Simulation summary

Within HSE06 on r²SCAN geometries, an O vacancy with one H 3.9 Å away (charge 0; as H on metal; the missing O was bonded to 2 Ga and 1 Zn; the metals nearest to the vacant site are Zn at 1.4 Å, Ga at 1.9 Å, Ga at 2.3 Å, Zn at 3.1 Å and Zn at 3.7 Å) in amorphous oxide with a metal composition of In:Ga:Zn = 1:3:2 (remark: not checked against measurements; a learned potential made the glass; this form is never the stable one in HSE06) is found to have an In, Ga and H hyperfine-induced ESR width (SD of the full spectrum about its centre) of 58.1 mT, an rms width of the whole ESR spectrum from In, Ga and H hyperfine coupling with the dominant nucleus omitted of 3.9 mT and a participation ratio P of the spin distribution (~170-atom cell, whole cell = 1) of 0.037.

Within HSE06 on r²SCAN geometries, an O vacancy with one H 2.9 Å away (charge 0; as H on metal; the missing O was bonded to 3 Ga; the metals nearest to the vacant site are Ga at 1.7 Å, Ga at 1.8 Å, Ga at 2.2 Å, Ga at 3.4 Å and Ga at 3.4 Å) in amorphous Ga-Zn-O with Ga:Zn = 5:1 (remark: not checked against measurements; a learned potential made the glass; this form is never the stable one in HSE06) is found to have an In, Ga and H hyperfine-induced ESR width (SD of the full spectrum about its centre) of 95.7 mT, an rms width of the whole ESR spectrum from In, Ga and H hyperfine coupling with the dominant nucleus omitted of 10.8 mT and a participation ratio P of the spin distribution (~170-atom cell, whole cell = 1) of 0.032.

An O vacancy holding one H (charge 0; with one electron trapped on metals) in amorphous oxide with a metal composition of In:Ga:Zn = 3:2:1 was studied in LAK on r²SCAN geometries (remark: not checked against measurements; a learned potential made the glass; such forms are almost never the stable ones; most sites may ionize in a larger cell; some sites have a separate and much higher structure than the next lower charge's), where its standard deviation of the full EPR spectrum due to In, Ga and H hyperfine coupling, averaged over 14 sites equals 236.1 mT, its minimum standard deviation of the full EPR spectrum due to In, Ga and H hyperfine coupling among 14 sites equals 65.7 mT, its standard deviation σ of the entire electron paramagnetic resonance spectrum due to indium, gallium and hydrogen hyperfine splittings, largest of 14 sites equals 544.7 mT and its site-to-site variability (1σ) of the overall EPR envelope width, taken as a standard deviation, from In, Ga and H hyperfine structure (14 sites) equals 155.6 mT.

Within DFT-r2SCAN, an O vacancy holding one H (charge 0; with one electron trapped on metals) in amorphous In-Ga-Zn oxide (In:Ga:Zn = 5:1:6) (remark: not checked against measurements; a learned potential made the glass; such forms are almost never the stable ones; most sites may ionize in a larger cell; some sites aren't minima in HSE06; some sites have a separate and much higher structure than the next lower charge's) is found to have a standard deviation of the full EPR spectrum due to In, Ga and H hyperfine coupling, averaged over 14 sites of 278.0 mT, a minimum standard deviation of the full EPR spectrum due to In, Ga and H hyperfine coupling among 14 sites of 24.2 mT, a standard deviation σ of the entire electron paramagnetic resonance spectrum due to indium, gallium and hydrogen hyperfine splittings, largest of 14 sites of 738.2 mT and a site-to-site variability (1σ) of the overall EPR envelope width, taken as a standard deviation, from In, Ga and H hyperfine structure (14 sites) of 208.9 mT.